DFT results

At the MACE-MPA-0 (machine-learned potential) level, In₆NAs₅ (P3m1) shows a bulk modulus of 58 GPa.